* clean W(110) surface, surface W atom (bonded to 10 W, and to O of the adsorbate; level with the adsorbate-free surface's top heavy atom; one of 3 alike) beside the adsorbed product of the step MoO2Cl2 → MoOCl2* + O*, coverage 0.88 per nm²: r2SCAN ΔSCF on r2SCAN+rVV10 geometries (remark: its lab check passed, but had no case like this; the product may have lower forms) binding energy Eb of the tungsten 4f7/2 level with respect to the Fermi energy after calibration to one experimental line 31.44 eV, W 4f7/2 BE shift from the substrate signal 0.05 eV, W 4f7/2 initial-state shift vs. the substrate line 0.21 eV, screening component of the substrate-referenced tungsten 4f7/2 binding-energy shift -0.16 eV